- gas-phase reaction Ta(CH3O)2(CH3)Cl2 + CH3OH → Ta(CH3O)3Cl2 + CH4: ωB97X-D3(BJ) reaction entropy ΔSr (298 K, 1 bar) -32.6 J/(mol K), zero-point energy difference (products minus reactants) -0.5 kJ/mol
- an Al vacancy near the interface of Al2O3 on Al0.25Ga0.75N(0001), 4.1 Å into the Al0.25Ga0.75N from interface 2, the N face, (000-1), of Al0.25Ga0.75N against Al2O3, at a site bonded to 4 N: HSE06 (remark: one site in one model; this method missed its lab check) isotropic N-14 hyperfine coupling constant of the atom with the largest spin density, charge state -1 18.7 MHz
- clean Si(111)-2×2 with adatoms, reaction Sb2(g) → Sb2* (adsorption of a growth species), 1.54 nm² cell: r2SCAN+rVV10 (remark: not checked against measurements; a bond of the slab itself opens) adsorption energy E(surface + adsorbate) − E(surface) − E(free adsorbate) -3.89 eV
- adsorbate-free Ir(111), surface Ir atom (bonded to 9 Ir, and to N of the adsorbate; 0.1 Å above the adsorbate-free surface's top heavy atom; one of 3 alike) beside the adsorbed product of the step Ta(NMe2)5 → Ta(NMe2)4* + NMe2*, adsorbate coverage of 0.98 per nm²: PBEsol ΔSCF on r2SCAN+rVV10 geometries (remark: its lab check passed, but had no case like this; the product may have lower forms) Ir 4f7/2 BE (vs. EF, one-point calibration to experiment) 60.70 eV, ΔEB(Ir 4f7/2) relative to the substrate line -0.10 eV
- gallium(III) phosphide (GaP) [F-43m, #216], Li in an interstitial site at the Ga core of the perfect 60° dislocation, Burgers vector 1/2⟨110⟩, line along ⟨110⟩, glide plane (111), core structure: glide set, with a 5/7 ring and a single period, one defect per 15.4 Å of line: r²SCAN (remark: this method missed its lab check in Si; the core shifts or is rebuilt, so it depends on the defects' spacing; includes the potential of a charged line, which depends on the cell) segregation energy from the bulk (charge state +1) to the dislocation core (charge state -1), Fermi level at mid-gap, sign chosen so that positive means attraction 0.35 eV, binding energy to the dislocation in charge state +1 (positive = attractive) 0.03 eV
- coherently strained Si0.5Ge0.5 on (001) silicon, Si atom (bonded to 1 H at 1.65 Å, 3 Si at 2.32 to 2.34 Å and 1 Ge at 2.58 Å; bonded to the added H; 6.6 Å into the Si0.5Ge0.5 from the interface) at interstitial H (charge -1; 7.5 Å into the Si0.5Ge0.5 from the interface) in a stack: PBEsol ΔSCF on HSE06 geometries (remark: atoms' shifts narrowly missed their lab check; one small model of the interface; the frozen core made Si's shifts 12% too large in test molecules) shift in the silicon 2p core-electron binding energy from its mean inside the pristine Si0.5Ge0.5 -0.42 eV, Si 2p core-level shift in the initial-state approximation, relative to the average for atoms inside the Si0.5Ge0.5 in the absence of the defect -0.48 eV, total Si 2p BE shift minus its initial-state part (ref. mean line inside defect-free Si0.5Ge0.5) 0.06 eV
- Mo3Al [Pm-3n, #223], He(i), He partial pressure 1 bar, compound phases not considered: r²SCAN (remark: not checked against measurements) log₁₀ solubility of He (He/host atomic ratio) at 100 °C -75.5, log₁₀ solubility of He (He/host atomic ratio) at 400 °C -44.5, log₁₀ solubility of He (He/host atomic ratio) at 800 °C -30.1
- 4H-SiC [P63mc], P on C's site next to vanadium (V, which isn't a vacancy) on Si's site, 4H polytype, charge +1, spin 1/2, on the quasi-cubic site of C and the quasi-cubic site of Si, about Cs symmetry, nucleus: Si with 4 C at 1.86 to 1.89 Å, 3.22 Å from the atom with the most spin, mean of 2 alike: r2SCAN on HSE06 geometries Voronoi spin population of the atom 0.005 electrons
- single Ni adatom on clean TiC(100): r2SCAN+rVV10 nearest-neighbour distance to C at the preferred adsorption site 2.00 angstrom, adsorption height at the most stable site, measured from the clean surface's topmost atom 1.49 angstrom, Bader charge at the most stable site 0.20 e, absolute Hirshfeld spin moment of the adatom at its most stable site 0.46 Bohr magnetons
- S-modified Cu(110) (2.8 S nm⁻² added to the bare surface), recoil ejection of S from the surface, single recoil event of 5.594 eV, outermost S knocked outward at 0° to the surface normal, 5 S-Cu bonds to the substrate, 0.72 nm² supercell at 0 K: r2SCAN molecular dynamics F_restoring on S at t = 9.22 fs 2.37 eV/Å, F_restoring on S at t = 19.88 fs 3.09 eV/Å, F_restoring on S at t = 33.39 fs 2.72 eV/Å, F_restoring on S at t = 48.54 fs 1.35 eV/Å, F_restoring on S at t = 72.48 fs 0.79 eV/Å, F_restoring on S at t = 106.46 fs 0.25 eV/Å
- hydroxyl-covered wurtzite-type ZnO(0001) bearing 5.6 bridge-bonded OH groups per square nanometer, surface O atom (bonded to Zn, and to Si of the adsorbate; accepting an H bond from O; 0.7 Å above the adsorbate-free surface's top heavy atom) beside reacted Si2Cl6 (split into Cl5Si2 (on O) and Cl (on Zn)), adsorbate coverage of 0.92 per nm²: HSE06 ΔSCF on r2SCAN+rVV10 geometries (remark: its lab check passed, but had no case like this; the slab has an unscreened polarization field; the slab's own field lowers the top's lines by roughly 0.2 eV against the substrate's; other products may be lower) O 1s binding energy (referenced to the vacuum level of the adsorbate-free surface, calibrated to one measured line) 534.11 eV, ΔEB(O 1s) relative to the substrate line 0.99 eV
- bare Mo(110), gain peak (mostly the antisymmetric deformation of CH3 bonded to three Mo) in the infrared difference spectrum (after less before, reacting groups only, field normal to the surface, 20 cm-1 line width) of the step GaMe3 → GaMe2* + Me*, 1.1 nm² cell: r2SCAN+rVV10 (remark: such values missed their lab check in r2SCAN+rVV10; the product may have lower forms) harmonic vibrational wavenumber ν̃ 1291 cm-1
- perovskite SrZrO3 with 1 Zr for Sr and 1 Sr vacancy in 8 formula units, lowest arrangement found, stress-free, space group Pmm2, pseudocubic axes a ≤ b ≤ c, single domain at 0 K and fixed strain: PBEsol (remark: not checked against measurements; the cell is polar, so this may be a frozen ferroelectric's response) dielectric constant along a between fields of ±1 MV/cm 53.3, induced polarization along the a axis at E = 1 MV/cm 4.63 μC cm⁻², stored energy density at 1 MV/cm along a 2.29 J/cm³
- alpha-gallium(III) nitride, Mn(Ga)-F(N) pair, Cs geometry, charge q = +2: RPBE at r2SCAN's lattice mean separation of the defect's fluorine atom from 3 neighbouring gallium atoms 2.166 angstrom
- wurtzite ZnO doped with 8.33% Cd on the cation sites, (0001) film, -3% biaxial strain, one Zn44Cd4O48 SQS: r2SCAN+rVV10 (remark: not checked against measurements) low-frequency dielectric constant for E ⊥ c, clamped cell 8.75, static k value along c at fixed strain 9.29
- gaseous SiH(NMe2)2, name: bis(dimethylamido)hydridosilicon: binary-encounter-Bethe (BEB) theory on G0W0 levels//ωB97X-D3(BJ) (remark: not checked against measurements) total electron ionization cross section at 50 eV 20.4 Å², total electron ionization cross section at 70 eV 21.3 Å², total electron ionization cross section at 100 eV 20.5 Å², total electron ionization cross section at 200 eV 16.0 Å², total electron ionization cross section at 500 eV 9.25 Å², total electron ionization cross section at 1000 eV 5.57 Å²
- surface step TaI_ads → Ta_ads + I_ads on Al3Ta(110) (Al-terminated) with 9.3 C per nm² preadsorbed, slab area 1.4 × 10⁻¹⁴ cm² per cell: rev-vdW-DF2 (remark: this method missed its lab check on clean surfaces' barriers; the surface itself rearranges; the layer rearranges into a lower form than its reference; the layer has a lower arrangement that the search missed; counts from the reactant's rearranged layer; the search may have missed a lower arrangement of the layer; may include a further rebuilding of the surface) reaction barrier measured from the adsorbed reactant 0.58 eV
- amorphous ZnSnO3, reaction Zn-O + NH3 → Zn-NH2 + H-O of one molecule with one Zn-O bond, at one 2.1 Å bond picked as typical, with the attacked Zn bonded to 6 O, and the leaving O to 3 Zn and 1 Sn at angles of 89°, 107° and 148° to the bond: transition-state theory on r2SCAN+rVV10 (remark: not checked against measurements; a learned potential made the glass; other bonds change too; includes the molecule's move from another atom, where it may react more easily; no tunnelling or back reaction) log₁₀ A (pre-exponential factor A in s⁻¹, with zero-point correction, 25 °C) 15.0, log₁₀ A (pre-exponential factor A in s⁻¹, with zero-point correction, 400 °C) 13.8, log₁₀ A (pre-exponential factor A in s⁻¹, with zero-point correction, 900 °C) 13.5
- O vacancy decorated with 2 H near the interface of Al2O3 on an As-terminated In0.5Ga0.5As(001) substrate, 1.0 Å into amorphous Al2O3 from interface 1, the upper As-terminated In0.5Ga0.5As(001) face against Al2O3: r²SCAN (remark: one site in one model; includes a wider rearrangement of the stack; not checked against measurements) energy released on binding 2 free H atoms at constant charge 0 4.55 eV, energy released on binding 2 free H atoms, EF = E_VBM of In0.5Ga0.5As 4.55 eV, binding energy w.r.t. 2 gas-phase H atoms (positive when bound), mid-gap Fermi level of In0.5Ga0.5As 4.55 eV, Eb(2 H), free-atom reference, positive if bound, EF at EC(In0.5Ga0.5As) 4.55 eV
- zirconium monocarbide (ZrC) [Fm-3m, #225], silicon diffusion by exchange with a vacancy, substitutional on the C site, paired with a C vacancy, chemical potentials limited by the elemental phases or spontaneous vacancy formation, competing compounds neglected: PBEsol on r2SCAN geometries (remark: the same calculation in r2SCAN missed its lab check; diffusion in real samples may be far faster) activation energy for diffusion including vacancy formation in the zirconium-rich limit 2.44 eV, activation energy for diffusion including vacancy formation in the carbon-rich limit 3.41 eV
- reaction TiF2* + H* → TiF* + HF* on Si/Ti-terminated C54-TiSi2(131) (axes a < b < c): rev-vdW-DF2 Ti-F separation at the saddle point for the dissociating bond 2.93 angstrom, dTS(F-H), forming bond 0.99 angstrom, magnitude of the TS imaginary frequency with the slab atoms held fixed 59 cm-1, q_Bader(ads) at the TS 0.33 e, ΔE_ZPE‡ for the forward reaction 0.03 eV
- pre-reaction complex of the gas-phase ligand exchange PtCl2(CO)2 + In(CH3)3 → Pt(CH3)Cl(CO)2 + In(CH3)2Cl, singlet spin state: PBE0-D3(BJ)//ωB97X-D3(BJ) (remark: not checked against measurements) enthalpy at 298 K with respect to the infinitely separated reactants -31.4 kJ/mol
- gas-phase dissociative electron attachment e⁻ + SiMe3(CF3) → SiMe3 + CF3⁻: CCSD(T)//ωB97X-D3(BJ) (remark: not checked against measurements) 0 K thermochemical limit for the reaction 2.29 eV
- wolfram (W) [Im-3m, #229], atomic C adsorbate on the (110)-oriented surface, unreconstructed vicinal (5 4 -1) surface, steps along [1-11], terrace width 11.6 Å, one C atom per 8.2 Å of step length: RPBE on rescaled PBEsol geometries (remark: the same calculation in r2SCAN+rVV10 missed its lab check) step binding energy (most stable step site vs. most stable terrace site, positive if the step is favored) -0.23 eV, change in step formation energy per unit length when C moves from a terrace site to a step site 28 meV/Å, base-10 logarithm of the occupation of the most favourable step site relative to the most favourable terrace site (dilute Boltzmann approximation, 25 °C) -3.9, base-10 logarithm of the occupation of the most favourable step site relative to the most favourable terrace site (dilute Boltzmann approximation, 200 °C) -2.4, base-10 logarithm of the occupation of the most favourable step site relative to the most favourable terrace site (dilute Boltzmann approximation, 400 °C) -1.7